Calculations on YZrFeAl3 in R3m with DFT-PBEsol yield a softest optical mode frequency at q = 0 (negative if unstable) of 110.8 cm-1.
With rVV10, we obtain for BiYO3 in R-3 a softest optical mode frequency at q = 0 (negative if unstable) of 93.45 cm-1.
With DFT (LDA), we obtain for SnSTe in I212121 (-3% uniaxial strain along [100]) (remark: doubtful: it relaxed to a cell whose proportions differ from the given one's by over 8%) a softest optical mode frequency at q = 0 (negative if unstable) of -47.25 cm-1.
With DFT-PBEsol, we obtain for LaCu4Pd in F-43m a softest optical mode frequency at q = 0 (negative if unstable) of 89.64 cm-1, an electron-phonon mass enhancement parameter λ of 0.402 and a 300 K electron mean free path of 5.432 nm.
With DFT-PBEsol, we obtain for Sc3Cu2 in I4/mmm (at 4 GPa) a softest optical mode frequency at q = 0 (negative if unstable) of 126.5 cm-1.
Calculations on Ti4PtZn in P4/mmm with PET-OMat-S (machine-learned potential) yield a softest optical mode frequency at q = 0 (negative if unstable) of 95.21 cm-1.
With PET-MAD-S 1.6 (machine-learned potential), we obtain for Li3Sc3Ag3Al2Ga in Imm2 (under biaxial strain of -1% in the (001) plane) a softest optical mode frequency at q = 0 (negative if unstable) of 64.28 cm-1.
Calculations on Ga5SbAs4 in I-4 with GFN1-xTB (tight binding) yield a softest optical mode frequency at q = 0 (negative if unstable) of 60.64 cm-1.
Calculations on tetradymite-type Sb2SeTe2 (at 1 GPa) with rVV10 yield a softest optical mode frequency at q = 0 (negative if unstable) of 45.40 cm-1.
Calculations on HgTlF6 in P-1 with rVV10 yield a softest optical mode frequency at q = 0 (negative if unstable) of 62.06 cm-1.
With EAM (force field), we obtain for A15 Ta3Au in Pm-3n (+1% uniaxial strain along [001], other dimensions held) a softest optical mode frequency at q = 0 (negative if unstable) of 64.76 cm-1.
Calculations on monoclinic Cu2SiS3 in Cc (+3.6% shear strain between [010] and [100]) with DFT (r2SCAN) yield a softest optical mode frequency at q = 0 (negative if unstable) of 69.68 cm-1.
With DFT-PBEsol, we obtain for Ti4TaCo3 in P4/mmm (uniaxially strained by -0.8% along [110]) a softest optical mode frequency at q = 0 (negative if unstable) of 67.43 cm-1.
Calculations on ZrS2Br2 in C2/m (under biaxial strain of +2% in the (001) plane) with r2SCAN+D3(BJ) yield a softest optical mode frequency at q = 0 (negative if unstable) of 59.02 cm-1.
Calculations on SiTe2 in Ibam (at 6 GPa) with HSE06+D3(BJ) yield a softest optical mode frequency at q = 0 (negative if unstable) of 48.11 cm-1.
With BEEF-vdW, we obtain for CsLaTe2O8 in P-3m1 a softest optical mode frequency at q = 0 (negative if unstable) of -27.77 cm-1.